Calculated properties

With anisotropic Eliashberg theory in r2SCAN, we obtain for Ti₃ZnN (Cmcm) a superconducting transition temperature from anisotropic Eliashberg theory in r2SCAN, including any correction for spin-orbit coupling of 0.4 K.
With anisotropic Eliashberg theory in r2SCAN, we obtain for Mo2Si (I4/mcm) a superconducting transition temperature from anisotropic Eliashberg theory in r2SCAN, including any correction for spin-orbit coupling of 5.2 K.
With anisotropic Eliashberg theory in r2SCAN, we obtain for Mg₂In₇ (C2/m) (spin-orbit: if heavy) a superconducting transition temperature from anisotropic Eliashberg theory in r2SCAN, including any correction for spin-orbit coupling of 2.6 K.
With anisotropic Eliashberg theory in r2SCAN, we obtain for Ti₃NbC₄ (Cmmm) a superconducting transition temperature from anisotropic Eliashberg theory in r2SCAN, including any correction for spin-orbit coupling of 0.9 K.
Calculations on TiVB4 (P6/mmm) with anisotropic Eliashberg theory in r2SCAN yield a superconducting transition temperature from anisotropic Eliashberg theory in r2SCAN, including any correction for spin-orbit coupling of 0.0 K.
With anisotropic Eliashberg theory in r2SCAN, we obtain for Pd5Ge (C2/m) a superconducting transition temperature from anisotropic Eliashberg theory in r2SCAN, including any correction for spin-orbit coupling of 0.0 K.
With anisotropic Eliashberg theory in r2SCAN, we obtain for Sc₃Ni₂Si₃ (Cmcm) a superconducting transition temperature from anisotropic Eliashberg theory in r2SCAN, including any correction for spin-orbit coupling of 0.0 K.
Calculations on Sr₂Mg₂Zn₁₅ (R3̄m) with anisotropic Eliashberg theory in r2SCAN yield a superconducting transition temperature from anisotropic Eliashberg theory in r2SCAN, including any correction for spin-orbit coupling of 0.8 K.
Calculations on ZrNb2C3 (P-3m1) (spin-orbit: if heavy) with anisotropic Eliashberg theory in r2SCAN yield a superconducting transition temperature from anisotropic Eliashberg theory in r2SCAN, including any correction for spin-orbit coupling of 8.5 K.
Calculations on Ca₃LaIn₄ (R3̄m) with anisotropic Eliashberg theory in r2SCAN yield a superconducting transition temperature from anisotropic Eliashberg theory in r2SCAN, including any correction for spin-orbit coupling of 0.7 K.
With anisotropic Eliashberg theory in r2SCAN, we obtain for TiAg₂ (P4/nmm) a superconducting transition temperature from anisotropic Eliashberg theory in r2SCAN, including any correction for spin-orbit coupling of 0.1 K.
With anisotropic Eliashberg theory in r2SCAN, we obtain for Ti₄Rh₇Si₆ (Im3̄m) a superconducting transition temperature from anisotropic Eliashberg theory in r2SCAN, including any correction for spin-orbit coupling of 0.0 K.